Simulation summary

compound, space group, theory, result
CaMg3GeN4, Cm, DFT-r2SCAN, m_h* along b 0.46 m_e; hole eff. mass (2° from a) 3.8 m_e
Ce2H4S, R-3m, DFT-r2SCAN, hole effective mass in the ab plane 7.7 m_e; m_h* along c 20 m_e
LuBiCl6, C2, r2SCAN+rVV10, hole effective mass at 11° from the a* axis 2.2 m_e; m_h* (11° from c) 4.0 m_e; m_h* along b 5.3 m_e
BaNiRuO6, C2, r2SCAN+U, hole effective mass at 4° from the a* axis 4.0 m_e; m_h* (4° from c) 20 m_e; m_h* along b 21 m_e
Sb2AsP, Cm, r2SCAN+rVV10, m_h* along c 0.11 m_e; m_h* along b 0.16 m_e; effective mass of holes normal to the (100) plane 2.7 m_e
Cd2InPaO6, R3, DFT-r2SCAN, hole effective mass in the ab plane 1.4 m_e; m_h* along c 1.2 m_e
Cu4ZrSe4, I-42m, DFT-r2SCAN, hole effective mass in the ab plane 1.4 m_e; m_h* along c 1.9 m_e
CsRb3Cd2Ge2, Pm, DFT-r2SCAN, m_h* at 11° from [10−1] 1.1 m_e; m_h* along b 2.2 m_e; m_h* at 12° from [101] 3.9 m_e
CrIrI6, C2, r2SCAN+U+rVV10, m_h* (4° from c*) 1.4 m_e; m_h* along b 2.2 m_e; hole eff. mass (4° from a) 5.5 m_e
BaAs2F8, C2/m, r2SCAN+rVV10, hole eff. mass (11° from a) 3.0 m_e; m_h* along b 4.1 m_e; m_h* (11° from c*) 6.5 m_e
KGdBeF6, P21/m, DFT-r2SCAN, m_h* along b 7.5 m_e; m_h* along c 12 m_e
SrAg2GeSe2S2, C2, DFT-r2SCAN, m_h* (12° from c*) 0.31 m_e; hole eff. mass (12° from a) 0.37 m_e; m_h* along b 0.84 m_e
Rb2ReBr2Cl4, I4/mmm, r2SCAN+rVV10, hole effective mass in the ab plane 1.6 m_e
CsLiNd2Se4, Cmcm, r2SCAN+rVV10, m_h* along c 0.71 m_e; hole effective mass along the a axis 1.8 m_e; m_h* along b 4.0 m_e
PtF3, R-3, DFT-r2SCAN, hole effective mass in the ab plane 2.9 m_e; m_h* along c 3.7 m_e
Lu2PdO4, Cmce, DFT-r2SCAN, m_h* along c 1.6 m_e; m_h* along b 1.7 m_e; hole effective mass along the a axis 35 m_e
Ba2SrTc2N6, C2/m, DFT-r2SCAN, m_h* along b 1.1 m_e; hole eff. mass (2° from a) 8.4 m_e; m_h* (2° from c*) 21 m_e
C8H13CuN5O7, P-1, r2SCAN+rVV10, m_h* at 5° from [1−10] 17 m_e
C19H13BrO3S, P-1, r2SCAN+rVV10, hole eff. mass (6° from a) 8.0 m_e; effective mass of holes at 9° to the b-axis 17 m_e
MgV2O4, P1, r2SCAN+U, hole eff. mass (8° from a) 9.1 m_e; effective mass of holes at 9° to the ac-plane normal 16 m_e
VOF3, Pm, r2SCAN+rVV10, m*_h (∥ [10−1]) 2.1 m_e; m_h* along b 5.9 m_e; m*_h (∥ [101]) 44 m_e
C12H15NOS, P-1, r2SCAN+rVV10, m_h* at 7° from [111] 3.0 m_e; m_h* at 13° from [10−1] 16 m_e; m_h* at 11° from [1−10] 44 m_e
Cd5GeCl12, C2/m, r2SCAN+rVV10, hole eff. mass (19° from a) 5.2 m_e; m_h* along b 5.7 m_e; m_h* (19° from c*) 12 m_e
Na3Ba3As2P, P-62m, r2SCAN+rVV10, hole effective mass in the ab plane 0.95 m_e; m_h* along c 0.19 m_e
KBiSn2F8, P2/m, r2SCAN+rVV10, m_h* along c 0.81 m_e; m_h* along b 1.5 m_e
TlRu2(P2O7)2, P-1, DFT-r2SCAN, m_h* at 3° from [11−1] 1.7 m_e; m_h* at 19° from [1−1−1] 12 m_e; m_h* at 28° from [111] 28 m_e
RbAgPo, P63/mmc, r2SCAN+rVV10, hole effective mass in the ab plane 0.23 m_e; m_h* along c 3.0 m_e
C14H18N4O2, P-1, r2SCAN+rVV10, hole eff. mass (6° from a) 4.1 m_e; effective mass of holes at 17° to the b-axis 19 m_e
Ba2GdTaO6, C2/m, DFT-r2SCAN, m_h* along b 1.6 m_e; m_h* (4° from c) 1.7 m_e; hole effective mass at 4° from the a* axis 1.9 m_e
Cd2ClF3, Cmcm, DFT-r2SCAN, m_h* along c 1.7 m_e; hole effective mass along the a axis 2.5 m_e; m_h* along b 5.0 m_e
CeNpO2Te, I4mm, DFT-r2SCAN, hole effective mass in the ab plane 14 m_e; m_h* along c 5.3 m_e
C12H12Cu2N8, P21/c, r2SCAN+rVV10, m_h* at 11° from [10−1] 9.6 m_e; m_h* along b 15 m_e